DFT results

PBE0 predicts that a N–Ca defect pair (NO–CaHf) in monoclinic HfO2 (space group P2_1/c, monoclinic) (remark: the host may rearrange around Ca_Hf–N_O(+5); Ca_Hf–N_O(+5) may not be converged; the host may rearrange around Ca_Hf(0); N_O(+5) may not be converged) has a binding energy (positive if they attract) (Ca_Hf(0) + N_O(+5) → Ca_Hf–N_O(+5)) of 1.50 eV.